β-phase ZrF₄(100) with a single added ZrF₄ unit, reaction Zr(HCOO)* + 3 F* → ZrF3(HCOO)(g) at the added Zr atom (originally bonded to 6 F), cell area 1.54 nm² | r²SCAN+rVV10 (remark: not checked against measurements) | energy required for desorption of the etch product 2.67 eV
bare Ni(111), ordered monolayer of the phosphonic acid C12H11O3P (R-PO(OH)2 → RPO3H* + ½ H2, R = biphenyl-4-yl), 4.81 molecules per nm², 2 per cell | optB88-vdW on rev-vdW-DF2 geometries (remark: not checked against measurements; noisy by about 0.05 eV) | φ (uncoated substrate) 5.39 eV
monoclinic HfO2 [P21/c], Lu on Hf's site next to Nb on Hf's site, charge -1, spin 1/2, about C1 symmetry, nucleus: Lu with 7 O at 2.15 to 2.34 Å, part of the defect, 3.29 Å from the atom with the most spin | r²SCAN on HSE06 geometries | N↑ − N↓ in the atom's Voronoi cell 0.000 electrons
intermediate of the gas-phase ligand exchange Sc(Me-amd)Cp2 + BH3 → ScHCp2 + BH2N(C(CH3)(NCH3))(CH3), singlet, with both the old and the new bonds; Me-amd: N,N'-dimethylacetamidinate | ωB97X-D3(BJ) | entropy with respect to the infinitely separated reactants (298 K, 1 bar) -185.5 J/(mol K) | length of the additional Sc-B bond between the two reactants 2.61 Å | Mayer bond order of the additional Sc–B bond between the two reactants 0.29 | Hirshfeld partial charge summed over the first reactant's atoms 0.27 e
monoclinic gallium oxide, N_{O}–Mg_{Ga}, charge +3, spin 1/2, on the O site with 3 Ga at a mean 1.91 Å and the Ga site with 6 O at a mean 2.00 Å, about C1 symmetry, nucleus: O with 1 N at 1.34 Å, 1 Ga at 1.98 Å and 1 Mg at 2.17 Å, 1.34 Å from the atom with the most spin | HSE06 | ¹⁷O A-tensor eigenvalue of smallest magnitude 4.04 MHz | intermediate-magnitude principal value of the ¹⁷O hyperfine tensor 6.99 MHz | largest-magnitude principal value of the ¹⁷O hyperfine tensor -77.3 MHz | core spin-polarisation contribution to A_iso(¹⁷O) 20.2 MHz
amorphous 1:4:1 indium-gallium-zinc oxide, Ga atom (neighbours O at 1.84, 1.85, 1.87 and 1.91 Å; nearest metal Ga at 3.09 Å; 3.48 Å from the defect) at an O vacancy with one H 4.3 Å away (charge 0; as H on metal; the missing O was bonded to 3 Ga; the metals nearest to the vacant site are Ga at 1.7 Å, Zn at 2.0 Å, In at 2.1 Å, Ga at 3.1 Å and Zn at 3.4 Å) | r²SCAN (remark: not checked against measurements; a learned potential made the glass; this method's Ga and In couplings were 30 to 70% too small in two measured radicals; the isotropic part lacks core polarization; this form is never the stable one in HSE06) | ⁶⁹Ga Fermi-contact hyperfine constant 33.7 MHz | smallest-magnitude principal value of the ⁶⁹Ga hyperfine tensor 31.4 MHz | intermediate-magnitude ⁶⁹Ga A-tensor principal component 31.9 MHz | largest-magnitude principal value of the ⁶⁹Ga hyperfine tensor 37.8 MHz
atomic N adsorbed on GaN(10-10), with one OH on each top Ga and one H on each top N, θ = 1.01 nm⁻² | r²SCAN+rVV10 (remark: at best metastable, as a reacted form is lower in r2SCAN+rVV10; a bond of the surface opens) | net atoms-in-molecules (Bader) charge on the adsorbate -0.59 e | ΔE_vac on adsorption 0.26 eV | size of the Hirshfeld-partitioned spin moment on the adsorbed species 0.69 Bohr magnetons
aqueous conversion of [Ga(C2H3O2)3(H2O)3] (octahedral, singlet, ligand bound by 3 carboxyl O) to [Ga(C2H3O2)3(H2O)2] (octahedral, singlet, ligand bound by 4 carboxyl O), balanced by liquid water; ligand, in any protonation state: acetate | ωB97M-V/SMD//B3LYP-D4 with 12 explicit outer waters and a learned potential's vibrations (remark: not checked against measurements; unsure by about 10 kJ/mol) | ΔG°(25 °C) 11.0 kJ/mol
glassy As₂Se₃, reaction Se-Se + HCl → Se-Cl + H-Se of one molecule with one Se-Se bond, 2 typical bonds, averaged | rev-vdW-DF2 on r²SCAN+rVV10 geometries (remark: the same calculation in r2SCAN+rVV10 missed its lab check on reaction energies; a learned potential made the glass; many such bonds gave no path; includes a settling of the glass itself; at some sites it includes a settling of the glass itself) | reaction energy relative to the gas-phase molecule and the pristine glass (negative = exothermic) 0.57 eV
the reaction Ta(CH3O)(NH3)* → Ta(CH3O)(NH2)* + H* on N-terminated ε-TaN(10-11) | RPBE//rev-vdW-DF2 (remark: this method puts whole depositions too far uphill) | reaction energy with each species adsorbed separately -1.41 eV
amorphous oxide of In and Ga in the atomic ratio 1:5, O atom (of a hydroxyl; neighbours Ga at 2.03 Å (which has 3 O), Ga at 2.05 Å (5 O), Ga at 2.18 Å (5 O); H at 0.987 Å; 0.99 Å from the defect) at interstitial H (charge -1; as a hydroxyl; nearest metals Ga at 2.5 Å, Ga at 2.5 Å, Ga at 2.6 Å, Ga at 2.6 Å and Ga at 3.0 Å) | r²SCAN (remark: not checked against measurements; a learned potential made the glass; metals trap two of the electrons, and in HSE06 such forms are almost never as stable as charge +1; without the cell's charged background, about 0.2 eV higher per unit of positive charge; with the core hole its sign may differ) | initial-state ΔBE(O 1s) vs. the O mean in the defect-free film 0.99 eV | ΔEB(O 1s, initial state) with respect to the same site in the defect-free cell 1.39 eV
cubic Ir (iridium) [Fm3̄m, No. 225], kink in the close-packed A ledge with a square microfacet on the (111) surface plane, calculated on vicinal (9 7 13) with 9.1 Å wide terraces and a kink–kink distance of 6.8 Å, no reconstruction | RPBE on rescaled PBEsol geometries (remark: the same calculation in r2SCAN+rVV10 missed its lab check; not converged with the slab's thickness or the k-mesh) | kink energy 220 meV | average thermal kink spacing estimated at 25 °C for non-interacting kinks 710 nm | average thermal kink spacing estimated at 200 °C for non-interacting kinks 30 nm | average thermal kink spacing estimated at 400 °C for non-interacting kinks 6.3 nm
cubic Al₃InAs₄ [P4̄3m, No. 215], F_{As} center, atomically ordered alloy | DD-RSH-CAM | closest fluorine–aluminum distance, charge state +2 1.89 Å | magnitude of the F displacement from its lattice site for defect charge +2 0.95 Å | closest fluorine–aluminum distance, charge state 0 1.88 Å | magnitude of the F displacement from its lattice site for defect charge 0 1.30 Å | closest fluorine–aluminum distance, charge state -2 1.66 Å | magnitude of the F displacement from its lattice site for defect charge -2 1.23 Å
amorphous In-Ga-Zn oxide (In:Ga:Zn = 1:2:1), O atom (neighbours Ga at 1.81 Å (which has 4 O), Zn at 2.08 Å (5 O), In at 2.14 Å (5 O); 2.91 Å from the defect) at interstitial H (charge -1; as H on metal; nearest metals Ga at 1.6 Å, Zn at 2.6 Å, Ga at 2.8 Å, Zn at 2.9 Å and In at 3.0 Å) | LAK on r²SCAN geometries (remark: such values missed their lab check; a learned potential made the glass; usually not the lowest form at this charge; includes a lasting rearrangement of the glass) | C_Q(¹⁷O) 5.73 MHz | η (EFG) 0.51
the reactant complex of the gas-phase ligand exchange InF3 + BCl3 → InClF2 + BCl2F, singlet | ωB97X-D3(BJ) | entropy with respect to the infinitely separated reactants (298 K, 1 bar) -134.2 J/(mol K) | Hirshfeld partial charge summed over the first reactant's atoms -0.29 e
cleavage of the Si-O bond at Si(CH₃)₂-O by the HF₂⁻ anion in water, low-κ organosilicate ring model Si(CH₃)₂O(SiH₂O)₂, 3 extra explicit H2O, [etchant] = 1 M, associative pathway | ωB97M-V/SMD//B3LYP-D4 (remark: this method missed its lab check) | gas-phase electronic component of the free-energy barrier at 25 °C -8.8 kJ/mol | implicit solvation term in ΔG‡ (25 °C) 37.2 kJ/mol | zero-point component ΔE_ZPE of the Gibbs activation energy at 25 °C 8.2 kJ/mol | thermal enthalpy term in the activation free energy at 25 °C 2.8 kJ/mol | −TΔS contribution to ΔG‡ at 25 °C 47.6 kJ/mol